Simulation summary

* complex of one oxygen vacancy and 2 hydrogen atoms near the interface of SiO2 on the polar surfaces of Al0.25Ga0.75N, 1.0 Å into the amorphous SiO2 from interface 1, the metal face, (0001), of Al0.25Ga0.75N against SiO2: DFT-r2SCAN (remark: one site in one model; includes a wider rearrangement of the stack; the passivant doesn't stay bonded at the defect; not checked against measurements) binding energy (positive if bound) relative to 2 separate atoms of interstitial H 3.8 Å into the amorphous SiO2 (Fermi level at the VBM of Al0.25Ga0.75N) -2.25 eV